Calculated properties

We ran PBEsol on NbV3O10 (space group P1) (remark: doubtful) and found that its directionally averaged hole effective mass (harmonic mean) is 6.603 mₑ.
We ran PBEsol on CaO$_{2}$ (space group Immm) ((100) in-plane biaxial strain of -1.5%) and found that its lowest optical phonon frequency at Γ (imaginary shown as negative) is 219.1 cm⁻¹, its average κ$_{L}$ at 300 K is 14.49 W/m-K and its κ$_{l}$,avg (300 K, no isotope scattering) is 14.63 W/m-K.
We ran HSE12 on Rh3PtAl4 (space group Pmmm) (remark: without LO-TO splitting) and found that its highest Γ-point phonon frequency is 340 cm⁻¹.
We ran HSE06 on Be$_{5}$HgS$_{3}$Se$_{3}$ (space group P3m1) and found that its computed E$_{g}$ (direct) is 2.298 eV.
When RhV$_{6}$Si (space group Pm$\bar{3}$) is calculated with PBEsol, the E$_{f}$ is -0.41 eV atom⁻¹.
We ran HSE06 on AlLuO$_{3}$ (space group P2$_{1}$/m) and found that its lowest optical phonon frequency at Γ (imaginary shown as negative) is 81.21 cm⁻¹.
We ran EAM (force field) on TiCoPtCu (space group F-43m) and found that its C11 is 108.2 GPa, its C12 is 150.8 GPa and its C44 is 67.94 GPa.
When Ni2AuIn (space group P4/mmm) is calculated with r2SCAN, the ρ is 12.41 g cm⁻³, the ⟨d$_{NN}$⟩ is 2.687 Å, the lattice parameter along the a axis is 4.003 Å, the lattice parameter c is 3.584 Å and the ⟨d⟩ from the In site to its 12 NNs is 2.735 Å.
When MgCa$_{2}$SbAs (space group Cmc2$_{1}$) is calculated with PBEsol, the E$_{f}$ is -0.97 eV atom⁻¹.
We ran optB88-vdW on HgCd$_{3}$S$_{2}$Se$_{2}$ (space group R3m) and found that its E$_{f}$ is -0.56 eV atom⁻¹.
We ran r2SCAN on ScSr$_{2}$SbO$_{6}$ (space group I4/m) and found that its ε$_{s}$ is 20.1. In the lab, ScSr2SbO6 (tetragonal) shows a static permittivity of 12.5 (at 1 MHz).
When Sn$_{5}$In$_{3}$Ag$_{2}$Au$_{2}$ (space group Fmm2) is calculated with r²SCAN+SOC, the D(E) averaged from about 0.4 eV below to about 0.4 eV above E$_{F}$ is 0.357 states/eV per atom and the ΔE$_{mix}$ vs. P4/mmm AuAgIn$_{4}$ and P4/mmm AuAgSn$_{4}$ is -9.349 meV/atom.
We ran MACE-MPA-0 (machine-learned potential) on Cd$_{2}$Mg$_{4}$TeSe$_{5}$ (space group P1) and found that its volume is 29.2 A^3/atom.
We ran PBEsol on Ba$_{3}$OTe$_{2}$ (space group P$\bar{3}$m1) and found that its m$_{e}$* is 0.39 mₑ.
When Hg$_{2}$Mg$_{2}$Se$_{3}$S (space group Pm) is calculated with PBEsol, the bulk modulus B$_{0}$ is 51 GPa.
When Ni$_{7}$Li (space group Fm$\bar{3}$m) is calculated with HSE06, the D(E) averaged from about 0.2 eV below to about 0.2 eV above E$_{F}$ is 0.185 states/eV per atom, the spin polarization near E$_{F}$ is 10.59 % and the largest on-site spin moment is 1.124 Bohr magnetons.